DFT results

* La on Si's site near the interface of SiO2 on the polar faces of 4H-SiC, 0.9 Å into the 4H-SiC from interface 2, the C face, (000-1), of 4H-SiC against SiO2, at a site bonded to 4 C: HISS (remark: one site in one model; includes a wider rearrangement of the stack) transition level above valence band of 4H-SiC (+1/0) 0.90 eV, transition level above valence band of 4H-SiC (0/-1) 2.17 eV